SnGe4SeTe4 (Cm), under biaxial strain of -3% in the (100) plane by r²SCAN+rVV10 => ΔE vs. the undeformed cell 6.691 meV/atom, mean in-plane stress σ_∥ (positive = tensile) -0.803 GPa
InGa3Se2S2 (P3m1), -1.5% biaxial strain in the (0001) plane by PBE+D3(BJ) => ΔE vs. the undeformed cell 4.105 meV/atom, mean in-plane stress σ_∥ (positive = tensile) -1.754 GPa
Li2ClBr (P3m1), under biaxial strain of +1% in the (0001) plane by DFT (PBEsol) => ΔE vs. the undeformed cell 0.438 meV/atom, mean in-plane stress σ_∥ (positive = tensile) 0.310 GPa
SiGe (Pm), under biaxial strain of +1% in the (001) plane by DFT (PBE) => ΔE vs. the undeformed cell 2.485 meV/atom, mean in-plane stress σ_∥ (positive = tensile) 1.794 GPa
TiIn2MnO6 (P-6m2), [11-20] axis strained by -3%, remaining dimensions unchanged by MACE-MPA-0 (machine-learned potential) => ΔE vs. the undeformed cell 7.994 meV/atom, uniaxial stress σ (positive in tension) -6.970 GPa
Cd2Y2KCsN4 (I-42m), under biaxial strain of +0.8% in the (001) plane by PET-MAD-S 1.6 (machine-learned potential) => ΔE vs. the undeformed cell 1.280 meV/atom, mean in-plane stress σ_∥ (positive = tensile) 1.078 GPa
CSi9 (I-4), sheared by +4.5% between the [100] and [001] axes by DFT (PBEsol) => ΔE vs. the undeformed cell 9.881 meV/atom, shear stress τ 4.001 GPa
Mg2CaSb2 (P-3m1), -0.5% [11-20] uniaxial strain by PET-OMAD-S+D3(BJ) (machine-learned potential) => ΔE vs. the undeformed cell 0.159 meV/atom, uniaxial stress σ (positive in tension) -0.375 GPa
Ga4TeSeS2 (P3m1), +1% uniaxial strain along [1-100] by PBE+D3(BJ) => ΔE vs. the undeformed cell 0.581 meV/atom, uniaxial stress σ (positive in tension) 0.832 GPa
InGaSb2 (P3m1), +2% biaxial strain in the (0001) plane by WC => ΔE vs. the undeformed cell 7.372 meV/atom, mean in-plane stress σ_∥ (positive = tensile) 1.748 GPa
PtNi3SiGe3 (Pm), -3.6% biaxial strain in the (001) plane, other dimensions held by PET-OMat-S (machine-learned potential) => ΔE vs. the undeformed cell 42.32 meV/atom, mean in-plane stress σ_∥ (positive = tensile) -14.60 GPa
Sn3Ge3N8 (P-6), under biaxial strain of -3% in the (0001) plane by DFT (PBEsol) => ΔE vs. the undeformed cell 18.51 meV/atom, mean in-plane stress σ_∥ (positive = tensile) -7.122 GPa
rutile HfO2 (P42/mnm), under biaxial strain of +1.2% in the (001) plane by DFT-LDA => ΔE vs. the undeformed cell 4.154 meV/atom, mean in-plane stress σ_∥ (positive = tensile) 4.691 GPa
Zn2CdO3 (Cm), [100] axis strained by +2.25%, remaining dimensions unchanged by PBE+D3 => ΔE vs. the undeformed cell 3.341 meV/atom, uniaxial stress σ (positive in tension) 3.393 GPa
Co6MgSi4Ge2 (P3m1), +2% (0001) biaxial strain, out-of-plane dimension fixed by SevenNet-l3i5 (machine-learned potential) => ΔE vs. the undeformed cell 11.03 meV/atom, mean in-plane stress σ_∥ (positive = tensile) 6.777 GPa
Hf2SrBaO6 (Fm-3m), under biaxial strain of +1% in the (111) plane by DFT (PBE) => ΔE vs. the undeformed cell 2.571 meV/atom, mean in-plane stress σ_∥ (positive = tensile) 2.931 GPa
Cu2ScPS2 (I4/mmm), [100] axis strained by -3%, remaining dimensions unchanged by PET-OMAD-S (machine-learned potential) => ΔE vs. the undeformed cell 6.950 meV/atom, uniaxial stress σ (positive in tension) -4.240 GPa
Ti2SrBaO6 (Fm-3m), +3% (001) biaxial strain, out-of-plane dimension fixed by MACE-MPA-0+D3(BJ) (machine-learned potential) => ΔE vs. the undeformed cell 27.27 meV/atom, mean in-plane stress σ_∥ (positive = tensile) 10.76 GPa
zinc-blende AlAs, under biaxial strain of -1% in the (001) plane by GFN1-xTB (tight binding) => ΔE vs. the undeformed cell 1.125 meV/atom, mean in-plane stress σ_∥ (positive = tensile) -0.837 GPa
PtRh5B6 (R32), under biaxial strain of +0.5% in the (0001) plane by MACE-MPA-0 (machine-learned potential) => ΔE vs. the undeformed cell 0.525 meV/atom, mean in-plane stress σ_∥ (positive = tensile) 1.605 GPa
MoS2, two-dimensional structure, isotropic in-plane strain of +0.8% by GFN1-xTB (tight binding) => ΔE vs. the undeformed cell 1.342 meV/atom, mean in-plane 2D stress (positive = tensile) 0.850 N/m
Zn6PrLaSi4 (P6/mmm), under biaxial strain of -2.4% in the (0001) plane by PET-OMat-S (machine-learned potential) => ΔE vs. the undeformed cell 8.154 meV/atom, mean in-plane stress σ_∥ (positive = tensile) -2.873 GPa
AlGaIn2O6 (P-6m2), +0.8% [0001] uniaxial strain by DFT (PBE) => ΔE vs. the undeformed cell 0.405 meV/atom, uniaxial stress σ (positive in tension) 1.599 GPa
Hf2Sn2TeS3Se4, sheet, -2% biaxial strain in its plane by DFT (PBEsol) => ΔE vs. the undeformed cell 8.112 meV/atom, mean in-plane 2D stress (positive = tensile) -1.671 N/m
Ti2PtNiSi2 (P21/m), +2.25% shear strain between [100] and [010] by DFT (PBEsol) => ΔE vs. the undeformed cell 2.842 meV/atom, shear stress τ 2.931 GPa
Al2AsSb (P-4m2), -1% [110] uniaxial strain by PET-MAD-S 1.6 (machine-learned potential) => ΔE vs. the undeformed cell 0.448 meV/atom, uniaxial stress σ (positive in tension) -0.562 GPa
CoAuIn2 (Cmmm), +2% biaxial strain in the (100) plane by DFT (PBE) => ΔE vs. the undeformed cell 5.616 meV/atom, mean in-plane stress σ_∥ (positive = tensile) 2.339 GPa
InSn (P63/mmc), +1% biaxial strain in the (11-20) plane by MACE-MPA-0 (machine-learned potential) => ΔE vs. the undeformed cell 0.238 meV/atom, mean in-plane stress σ_∥ (positive = tensile) 0.111 GPa
GeSi2 (Cm), +1% [100] uniaxial strain by Tersoff (force field) => ΔE vs. the undeformed cell 0.906 meV/atom, uniaxial stress σ (positive in tension) 1.386 GPa
HfSSe (P3m1), +1% [11-20] uniaxial strain by PET-OMAD-S+D3(BJ) (machine-learned potential) => ΔE vs. the undeformed cell 0.699 meV/atom, uniaxial stress σ (positive in tension) 1.086 GPa
WRe7 (Pmmm), +3% uniaxial strain along [100] by EAM (force field) => ΔE vs. the undeformed cell 15.72 meV/atom, uniaxial stress σ (positive in tension) 11.08 GPa
W4SeS7 (Cm), under biaxial strain of -3% in the (100) plane by PET-OMat-S+D3(BJ) (machine-learned potential) => ΔE vs. the undeformed cell 28.63 meV/atom, mean in-plane stress σ_∥ (positive = tensile) -8.973 GPa